First-principles data

Iridium on the silicon site in 3C-carborundum (3C polytype, charge 0, spin 1/2, about Cs symmetry, nucleus: C with 3 Si at 1.87 to 1.91 Å and 1 Ir at 1.99 Å, 1.99 Å from the atom with the most spin, mean of 2 alike) was studied in HSE06 (remark: probably depends on the cell's size), where its isotropic ¹³C hyperfine coupling a equals -0.42 MHz, its axial ¹³C hyperfine coupling b (A∥ = a + 2b) equals 5.10 MHz, its net spin on the atom (in its Voronoi cell) equals 0.054 electrons, its net s spin on the atom (in its PAW sphere) equals 0.001 electrons and its net p spin on the atom (in its PAW sphere) equals 0.019 electrons.